DFT results

At the r2SCAN level, Ti4CoAu in P4/mmm shows an electronic density of states near the Fermi level (within about 0.2 eV) of 0.550 states/eV per atom, a spin polarization ratio near the Fermi energy of 7.39 % and a largest atomic spin magnetic moment of 1.182 Bohr magnetons. According to LDA, URuGa5 in P4/mmm (remark: not the ground state) has an electronic density of states near the Fermi level (within about 0.2 eV) of 0.915 states/eV per atom, a spin polarization ratio near the Fermi energy of -1.92 % and a largest atomic spin magnetic moment of 1.086 Bohr magnetons. At the AM05 level, Fe3SnGe in R-3m (magnetic configuration: parallel) shows an electronic density of states near the Fermi level (within about 0.2 eV) of 0.617 states/eV per atom, a spin polarization ratio near the Fermi energy of 1.09 % and a largest atomic spin magnetic moment of 1.946 Bohr magnetons. According to PBEsol, CoPtNi2Al4 in I4mm has an electronic density of states near the Fermi level (within about 0.2 eV) of 0.607 states/eV per atom, a Hill shear modulus of 57.96 GPa, an isotropic Young's modulus in the Voigt–Reuss–Hill (VRH) scheme of 157.3 GPa, an elastic stiffness coefficient c11 of 302.6 GPa, an elastic stiffness coefficient c12 of 76.99 GPa and an elastic stiffness coefficient c13 of 173.5 GPa. At the HISS level, CoPt7 in Fm-3m (+2% biaxial strain in (001), no Poisson relaxation) (remark: doubtful) shows an electronic density of states near the Fermi level (within about 0.2 eV) of 0.442 states/eV per atom, an energy difference ΔE with respect to the unstrained lattice of 19.64 meV per atom and a mean in-plane stress σ_∥ (positive = tensile) of 10.03 GPa. According to HSE06, Ta5VCoSb in Pmm2 has an electronic density of states near the Fermi level (within about 0.2 eV) of 0.641 states/eV per atom, a spin polarization ratio near the Fermi energy of 11.25 % and a largest atomic spin magnetic moment of 2.175 Bohr magnetons. At the r2SCAN level, MnFeCo3PtNi2 in P2/m (+3.6% biaxial strain in (001), no Poisson relaxation) shows an electronic density of states near the Fermi level (within about 0.2 eV) of 0.631 states/eV per atom, a spin polarization ratio near the Fermi energy of -53.65 % and a largest atomic spin magnetic moment of 3.564 Bohr magnetons. At the LDA level, TaW2C2 in P63/mmc shows an electronic density of states near the Fermi level (within about 0.2 eV) of 0.518 states/eV per atom. At the PBEsol+D3(BJ)+SOC level, AgInSn in P4mm (pressure: 4 GPa) shows an electronic density of states near the Fermi level (within about 0.2 eV) of 0.419 states/eV per atom. At the LDA level, D022 VAl3 in I4/mmm (+1% biaxial strain in the (110) plane) shows an electronic density of states near the Fermi level (within about 0.2 eV) of 0.255 states/eV per atom, a ⟨v_F⟩ of 2.010 10⁵ m/s, an energy difference ΔE with respect to the unstrained lattice of 2.896 meV per atom and a mean in-plane stress σ_∥ (positive = tensile) of 3.303 GPa. According to LDA, Hf5Ru3 in P4/mmm has an electronic density of states near the Fermi level (within about 0.2 eV) of 0.704 states/eV per atom. At the TM level, BaPbAs in P21/m shows an electronic density of states near the Fermi level (within about 0.2 eV) of 0.640 states/eV per atom.